formula; case; functional; remark; result
low-density non-crystalline InGaZnO4 (mass density 5.24 g/cm³); "O atom (bonded to 1 In, 1 Ga and 2 Zn; 3.01 Å from the defect) at interstitial H (charge -1; as a hydroxyl; nearest metals Zn at 2.4 Å, In at 2.6 Å, In at 3.0 Å, Ga at 3.2 Å and Ga at 3.2 Å)"; LAK on r2SCAN geometries; "such values missed their lab check; a learned potential made the glass; metals trap two of the electrons, and in HSE06 such forms are almost never as stable as charge +1; includes a lasting rearrangement of the glass; the sign means little, as η is near 1"; ¹⁷O quadrupolar coupling constant C_Q -2.31 MHz
In-Ga-Zn oxide (amorphous, 5:1:3 metal atomic ratio); "O atom (bonded to 3 In and 1 Zn; 3.23 Å from the defect) at an O vacancy (charge +2; the missing O was bonded to 3 In and 1 Zn; nearest metals Zn at 2.1 Å, In at 2.5 Å, In at 2.8 Å, In at 2.9 Å and Zn at 3.2 Å)"; HSE06 on r2SCAN geometries; "such values missed their lab check; a learned potential made the glass; includes a lasting rearrangement of the glass"; ¹⁷O quadrupolar coupling constant C_Q -2.68 MHz
non-crystalline Ga-Zn oxide of metal composition Ga:Zn = 2:1; O atom (bonded to 1 Ga and 3 Zn at 1.97 to 2.26 Å), pristine, quenched model 2; LAK on r2SCAN geometries; "such values missed their lab check; a learned potential made the glass"; ¹⁷O quadrupolar coupling constant C_Q 2.77 MHz
In-Ga-Zn oxide (amorphous, 2:1:2 metal atomic ratio); "O atom (bonded to 2 In, 1 Ga and 1 Zn; 3.87 Å from the defect) at interstitial H (charge -1; as H on metal; nearest metals Ga at 1.6 Å, Ga at 2.1 Å, Zn at 2.9 Å, Ga at 3.2 Å and Ga at 3.2 Å)"; r²SCAN; "such values missed their lab check; a learned potential made the glass; usually not the lowest form at this charge; the sign means little, as η is near 1"; "¹⁷O quadrupolar coupling constant C_Q 2.90 MHz; ηQ 0.90"